Calculations on Zn4P2S [P42/nmc] with r2SCAN+rVV10 yield an energy of formation of -0.43 eV/atom.
With r²SCAN, we obtain for Cu2 Pd3 Se4 [P2_1] an energy of formation of -0.29 eV/atom.
Calculations on Ba1 F8 W1 [P4nc] with r²SCAN yield an energy of formation of -3.27 eV/atom.
Calculations on Nb2VS4 [Pbcn] with r2SCAN+rVV10 yield an energy of formation of -1.39 eV/atom.
With r²SCAN, we obtain for Mo2 N3 Sc1 [P6_3/mcm] an energy of formation of -0.92 eV/atom.
With r²SCAN, we obtain for Ca2 Cr1 Mn2 O2 P2 [I4/mmm] an energy of formation of -1.74 eV/atom.
With r²SCAN, we obtain for Co1 Ga2 Mn2 [I4/mmm] an energy of formation of -0.15 eV/atom.
Calculations on GeSi2Te5 [P21/c] with r2SCAN+rVV10 yield an energy of formation of -0.05 eV/atom.
With r²SCAN, we obtain for WC-type CrC an energy of formation of 0.09 eV/atom.
Calculations on S5 Sn3 [C2/m] with r2SCAN+rVV10 yield an energy of formation of -0.50 eV/atom.
With r²SCAN, we obtain for Au1 B1 O2 [P2_1/c] an energy of formation of -1.49 eV/atom.
Calculations on Cu1 O5 Y3 [C2/m] with r²SCAN yield an energy of formation of -3.24 eV/atom.
Calculations on B2 Ba1 O6 Zr1 [R-3c] with r²SCAN yield an energy of formation of -3.18 eV/atom.
With r²SCAN, we obtain for Cs4 N1 Na1 Pb1 S3 [P1] an energy of formation of -0.99 eV/atom.
Calculations on Y2TiS5 [P1] (no spin) with r2SCAN+rVV10 yield an energy of formation of -1.99 eV/atom.
With r2SCAN+U+rVV10, we obtain for BiTi2O5 [C2/m] an energy of formation of -2.73 eV/atom.
With r²SCAN, we obtain for Hf2 Nb1 O6 [P2_1/c] an energy of formation of -3.44 eV/atom.
Calculations on Bi3 Ga1 Te6 [C2/m] with r2SCAN+rVV10 yield an energy of formation of -0.25 eV/atom.
With r²SCAN, we obtain for Zr4Ta17Mn16 [I4/mmm] an energy of formation of -0.10 eV/atom.
Calculations on H1 O6 Rh3 [Pmn2_1] with r²SCAN yield an energy of formation of -0.97 eV/atom.
With r2SCAN+rVV10, we obtain for Ag1 Sc1 Se5 Zn3 [Pm] an energy of formation of -0.91 eV/atom.
With r²SCAN, we obtain for Co1 Li1 Mg1 Mo3 N6 [P-6c2] an energy of formation of -0.72 eV/atom.
With r2SCAN+U, we obtain for Co1 F7 Mn1 Y1 [P2_1/c] an energy of formation of -3.38 eV/atom.
With r2SCAN+rVV10, we obtain for Pb3 S1 [P4/nmm] (spin-restricted) an energy of formation of -0.30 eV/atom.